First-principles data

| Compound | Space group | Case | Method | Remark | Result |
|---|---|---|---|---|---|
| CH2CCH2* on the N-terminated ε-TaN(10-11) surface | - | - | detailed balance with unit sticking on rev-vdW-DF2 | this method missed its lab check on binding energies | log10 of the desorption rate constant in s⁻¹ (200 °C) -18.1; log10 of the desorption rate constant in s⁻¹ (300 °C) -11.8; log10 of the desorption rate constant in s⁻¹ (400 °C) -7.4 |
| EtNH2 adsorbed on Ru(0001), with a full layer of H in fcc hollows | - | adsorbed as the whole molecule, 0.99 per square nanometre | r2SCAN+rVV10 | - | net Bader charge on the adsorbate 0.16 e; work function change on adsorption -1.11 eV |
| reaction [Sb(OH)3] + C6H8O7 ⇌ [Sb(C6H6O7)(OH)(H2O)] + H2O in aqueous solution | - | ligand, in any protonation state: citrate | PBE0-D3(BJ)/SMD//B3LYP-D4 with 12 explicit outer waters | not checked against measurements, and ωB97M-V/SMD's mean absolute error on binding constants is 1.8 log units | log10 of the equilibrium constant at 25 °C 5.2 |
| reaction Os(OH)2(g) → Os(OH)(g) + OH(g) | - | - | ωB97M-V//ωB97X-D3(BJ) | not checked against measurements; a ground state's spin is unsure | bond dissociation energy at 0 K 4.35 eV |
| interstitial B at the coincidence interface of Si-terminated NiSi2(111) with Ti-terminated TiN(111) | - | area per solute 0.88 nm², supercell with 7:12 surface cells, rotation angle 10.9°, in-plane strains in TiN of -2.8% and -2.8% | r2SCAN | not checked against measurements; an idealized interface, with no sites tried inside the TiN; the conductor would break within itself first; a host atom has crossed to the other face | free-surface segregation energy from an interstitial site in bulk NiSi2 (negative if bound) (solute on the TiN fracture surface) -3.76 eV |
| electron-attachment-induced fragmentation of vapor-phase TaO(NH2) into Ta(NH2)⁻ and neutral O | - | - | B2GP-PLYP-D3(BJ)//ωB97X-D3(BJ) | not checked against measurements | thermochemical threshold energy at 0 K 8.01 eV |
| cleavage of the Si–C bond in SiF3-CH3, a molecular model of low-k organosilicate glass, by the OH⁻ ion in water | - | 3 additional explicit water molecules, 1 M etchant, associative mechanism | r2SCAN-D4/SMD//B3LYP-D4 | this method missed its lab check; the change with temperature is unreliable | log10 of the Eyring rate per bond in s⁻¹ (80 °C, 1 mol/L of etchant) -5.9 |
| Pca2₁ HfO2 with 6.25% V on cation sites and 3.12% N on anion sites | - | σ = 0, Hf30V2O62N2 SQS (one configuration), monodomain, direction 1 = longest axis, direction 3 = +P defined from the fluorite structure | PBEsol | not checked against measurements | piezoelectric constant e33 -1.78 C/m²; piezoelectric constant e31 -2.87 C/m²; piezoelectric constant e32 -2.08 C/m²; piezoelectric constant e15 -0.57 C/m²; piezoelectric constant e24 0.55 C/m² |
| SiO2 on polar-face GaN | - | Ga atom (bonded to 3 N at 1.87 to 1.88 Å; 2.4 Å from the defect's centre; 5.7 Å into the GaN from the interface at the Ga face (0001) of GaN) (the higher in binding energy of 2 such) at an N vacancy (charge +3; 5.9 Å into the GaN from the interface at the N face (000-1) of GaN) in a stack | HSE06 ΔSCF | atoms' shifts narrowly missed their lab check; one small model of the interface; not converged with the cell's size | core-level Ga 2p binding-energy shift (relative to the mean line inside the GaN without the defect) 1.87 eV |
| wurtzite AlN with 27.1% Sc on the cation sublattice | - | (0001) film, 0% epitaxial strain, one Al35Sc13N48 SQS supercell | r2SCAN+rVV10 | - | mean Born effective charge of Al (perpendicular to c) 2.61 e; mean Born effective charge of Al (along c) 2.74 e; mean Born effective charge of Sc (perpendicular to c) 2.99 e; mean Born effective charge of Sc (along c) 3.22 e; mean Born effective charge of N (perpendicular to c) -2.71 e; mean Born effective charge of N (along c) -2.87 e |
| the gas-phase reaction SnH2(C2H4) → SnH2 + C2H4 | - | - | ωB97M(2)//PBE0-D3(BJ) | not checked against measurements | bond dissociation enthalpy at 298 K 54.0 kJ/mol |
| single Ru adatom on the Mo(110) surface whose outermost layer is one-quarter Si | - | - | RPBE | not checked against measurements; the added element's arrangement is assumed | hopping diffusion barrier in the easiest direction 0.874 eV; barrier for exchange with a surface atom 0.785 eV |
| Si2N2O | Cmc21 | O on N's site, charge +1, C1 symmetry, atom: the defect's O, with 3 Si as neighbours | r2SCAN | - | on-site force constant (stiffest axis, with all other atoms held) 25.2 eV/Å²; on-site force constant (middle axis, with all other atoms held) 23.2 eV/Å²; on-site force constant (softest axis, with all other atoms held) 8.61 eV/Å² |
| oxygen interstitial (O_i) in a-In-Ga-Zn-O with In:Ga:Zn = 1:1:2 | - | site with a peroxide configuration at q = 0, O–Ga bonds of 1.89 and 1.97 Å on one O, O–Zn of 2.10 Å and O–In of 2.14 Å on the other | HSE06 | a learned potential made the glass; not checked against measurements, and a related check on crystals missed; a single hole may be bound too weakly; one site in one model; includes a lasting rearrangement of the glass | effective correlation energy U -0.69 eV |
| gas-phase dissociative ionization e⁻ + Si(OH)(OEt) → Si(OH)⁺ + OEt + 2 e⁻ | - | - | CCSD(T)//ωB97X-D3(BJ) | not checked against measurements; a structure keeps a stray imaginary mode | thermochemical threshold energy at 0 K 11.49 eV |
| subsurface oxygen occupying an interstitial position in Si-terminated NiSi2(111) | - | 2.0 O/nm², most stable site at depth ≤ 2.58 Å | r2SCAN+rVV10 on rescaled rev-vdW-DF2 geometries | the same calculation in rev-vdW-DF2 missed its lab check on pure metals | absorption energy (O taken from gaseous H2O minus H2, negative if exothermic) 0.97 eV; energy relative to O on the surface 0.91 eV |